Ga2Te3 (space group #9), substitutional P impurity at the Te site (PTe) / a hydrogen-like model (on r2SCAN+rVV10's band mass) (remark: a hydrogen-like estimate) / defect's acceptor level, above the valence-band top: 0.03 eV / defect's deepest level, from the nearer band edge: 0.03 eV
Cu2Al2Se3S (space group C2), Fe on Al's site / r2SCAN, against HSE06's band edges / defect's acceptor level, above the valence-band top: 1.29 eV / defect's deepest level, from the nearer band edge: 1.17 eV / peak of the defect's emission: 1.19 eV / defect's classical barrier to capture: 3.33 eV